First-principles data

LaMgPd<sub>2</sub>Si in I-4m2, on the lattice of MgLaPd2Ga by r²SCAN → average nearest-neighbor distance 2.721 Å, average of the 8 shortest interatomic distances from the Si site 2.755 Å
CoZr<sub>3</sub> in Cmcm, +2.25% shear strain between [010] and [001] by r²SCAN → average nearest-neighbor distance 2.578 Å, shortest Co–neighbor distance in the first coordination shell 2.562 Å, distance from cobalt to the furthest atom in its first coordination sphere 2.617 Å
Ti2SiPTe2 in P-4m2, on the lattice of Hf2SiPTe2 by r2SCAN+D3(BJ) → average nearest-neighbor distance 2.697 Å, average of the 8 shortest interatomic distances from the Ti site 2.760 Å
Ge<sub>2</sub>Pb<sub>4</sub>SeTe<sub>5</sub> in P3m1, on the lattice of Pb4Sn2SeTe5 by GGA-PBEsol → average nearest-neighbor distance 3.063 Å, average of the 6 shortest interatomic distances from the Ge site 3.036 Å
Cd<sub>3</sub>PbSe<sub>3</sub>Te in Pmm2, +3% biaxial strain in the (010) plane, other dimensions held by r²SCAN → average nearest-neighbor distance 2.765 Å, shortest Se–neighbor distance in the first coordination shell 2.695 Å, distance from selenium to the furthest atom in its first coordination sphere 3.038 Å
Hf3W2 in R-3m, on the lattice of Ta3W2 by r²SCAN → average nearest-neighbor distance 2.676 Å, average of the 14 shortest interatomic distances from the Hf site 2.997 Å
F<sub>6</sub>InNi in R-3, +3% uniaxial strain along [0001], other dimensions held by r²SCAN → average nearest-neighbor distance 1.926 Å, shortest In–neighbor distance in the first coordination shell 2.088 Å, distance from indium to the furthest atom in its first coordination sphere 2.088 Å
N<sub>2</sub>OTi<sub>2</sub> in C2/m, on the lattice of Hf2N2O by HSE → average nearest-neighbor distance 1.852 Å, average of the 6 shortest interatomic distances from the Ti site 2.170 Å
Ga4Al3P3Sb4 in R3m, +2.25% shear strain between [0001] and [1-100] by r²SCAN → average nearest-neighbor distance 2.470 Å, shortest Al–neighbor distance in the first coordination shell 2.366 Å, distance from aluminum to the furthest atom in its first coordination sphere 2.672 Å
ordered Mg<sub>0.2</sub>Cd<sub>0.8</sub>S in R3m, -3.6% biaxial strain in the (11-20) plane, other dimensions held by HSE → average nearest-neighbor distance 2.457 Å, shortest Cd–neighbor distance in the first coordination shell 2.481 Å, distance from cadmium to the furthest atom in its first coordination sphere 2.491 Å
HfIn<sub>2</sub>MgO<sub>6</sub> in R3, -4.5% uniaxial strain along [11-20], other dimensions held by HSE → average nearest-neighbor distance 2.027 Å, shortest Mg–neighbor distance in the first coordination shell 2.001 Å, distance from magnesium to the furthest atom in its first coordination sphere 2.184 Å
Ti3LiAl2 in Cmmm, on the lattice of Ti3ZnAl2 by r²SCAN → average nearest-neighbor distance 2.781 Å, average of the 12 shortest interatomic distances from the Li site 2.816 Å